DFT results

According to GGA-PBEsol, substitutional Ga on the Si site in 2H-CSi (12.5% Ga) (remark: doubtful) has a mean distance from the doped site to its 4 nearest neighbours of 2.014 Å and a change in volume per atom of 2.767 %.
According to DFT-LDA, substitutional Ga on the Si site (site 2 of 2) in C2NbSi in P3m1 (12.5% Ga) (remark: doubtful) has a mean distance from the doped site to its 4 nearest neighbours of 2.046 Å.
According to GGA-PBEsol, Sn substituting for C in CSi2 in P-3m1 (1 in 8) has a mean distance from the doped site to its 4 nearest neighbours of 2.936 Å and a change in volume per atom of 18.11 %.
At the GGA-PBEsol level, substitutional Ga on the Si site (next to 4 Si) in GeSi3 in R3m (under +1% of biaxial strain in the (0001) plane ({111} on the underlying cubic axes), 2.08% Ga) (remark: doubtful) shows a mean distance from the doped site to its 4 nearest neighbours of 2.398 Å.
According to GGA-PBEsol, substitutional La on the Hf site in HfNbO4 in P-4m2 (1 in 4) has a mean distance from the doped site to its 4 nearest neighbours of 2.454 Å and a change in volume per atom of 9.594 %.
According to r²SCAN, substitutional Ga on the Sn site in zincblende CSn (1 in 16) (remark: doubtful) has a mean distance from the doped site to its 4 nearest neighbours of 2.080 Å.
At the GGA-PBEsol level, substitutional Hg on the In site in F4InTi in P-43m (1 in 4) (remark: doubtful) shows a mean distance from the doped site to its 4 nearest neighbours of 3.127 Å.
According to GGA-PBE, substitutional Se on the As site (next to 3 Al and 1 In) in Al2As3In in Imm2 (6.67% Se) has a mean distance from the doped site to its 4 nearest neighbours of 2.638 Å.
According to r²SCAN, substitutional Cl on the O site (site 1 of 2) in Bi2FeO6Sc in R3 (4.17% Cl) (remark: not the ground state) has a mean distance from the doped site to its 4 nearest neighbours of 2.881 Å and a change in volume per atom of 10.96 %.
At the GGA-PBEsol level, substitutional In on the Si site in O3SiZn in Ibam (25% In) shows a mean distance from the doped site to its 4 nearest neighbours of 2.029 Å and a change in volume per atom of -10.78 %.
According to GGA-PBE, substitutional Ga on the Si site in C3GeSi4 in P-43m (25% Ga) (remark: doubtful) has a mean distance from the doped site to its 4 nearest neighbours of 2.166 Å and a change in volume per atom of 2.854 %.
At the GGA-PBEsol level, Ga substituting for Zn (site 2 of 2) in CdZn3S2Te2 in Cmm2 (under -2% of biaxial strain in the (010) plane ({100} on the underlying tetragonal axes), 8.33% Ga) (remark: doubtful) shows a mean distance from the doped site to its 4 nearest neighbours of 2.553 Å.
At the DFT-LDA level, P substituting for O (next to 2 Al and 2 Lu) in LuAlO3 in R32 (16.7% P) shows a mean distance from the doped site to its 4 nearest neighbours of 2.725 Å and a change in volume per atom of 19.28 %.
According to GGA-PBE, substitutional Nb on the Hf site in a sheet of ClHfN (1 in 8) (remark: doubtful) has a mean distance from the doped site to its 4 nearest neighbours of 2.041 Å.
At the GGA-PBEsol level, Ag substituting for Si in SiO2 in P6322 (1 in 12) (remark: doubtful: the cell's symmetry or starting geometry may have kept it from a lower structure) shows a mean distance from the doped site to its 4 nearest neighbours of 2.007 Å.
At the PBE+D3(BJ) level, substitutional O on the N site in Al2NP in R3m (12.5% O) (remark: doubtful: the k-mesh, or the interpolation on it, may be too coarse) shows a mean distance from the doped site to its 4 nearest neighbours of 2.092 Å.
According to GGA-PBE, substitutional Ga on the Zn site in Cu2S4SnZn in I-42m (1 in 4) (remark: doubtful) has a mean distance from the doped site to its 4 nearest neighbours of 2.331 Å.
At the GGA-PBEsol level, substitutional S on the As site (next to 2 Cd and 2 Sb) in As4Cd2SbTa in Pmm2 (1 in 16) (remark: doubtful: the cells may differ in a second way, such as a distortion that only some of them made, so their differences needn't come from the stated change) shows a mean distance from the doped site to its 4 nearest neighbours of 2.688 Å.
At the r²SCAN level, Ga substituting for Sn in SnSi3 in P3m1 (1 in 9) (remark: doubtful: two programs disagree under PBEsol) shows a mean distance from the doped site to its 4 nearest neighbours of 2.396 Å.
At the r²SCAN level, substitutional Ga on the Ge site in GeLi2PbS4 in I-42m (1 in 4) (remark: doubtful: two programs disagree under PBEsol) shows a mean distance from the doped site to its 4 nearest neighbours of 2.266 Å.
According to GGA-PBEsol, substitutional Ga on the Cd site in cubic CdS in F-43m (1 in 16) (remark: doubtful) has a mean distance from the doped site to its 4 nearest neighbours of 2.332 Å.
At the r²SCAN level, substitutional Al on the Sn site in BaO6SnZr2 in Pmm2 (1 in 4) shows a mean distance from the doped site to its 4 nearest neighbours of 1.831 Å and a change in volume per atom of 0.464 %.
According to GGA-PBEsol, Ga substituting for Si (site 1 of 4) in Si in P-1 (1 in 32) (remark: doubtful) has a mean distance from the doped site to its 4 nearest neighbours of 2.393 Å.
According to r²SCAN, substitutional Au on the Cd site in CdS2Zn in P-4m2 (1 in 8) (remark: doubtful) has a mean distance from the doped site to its 4 nearest neighbours of 2.476 Å.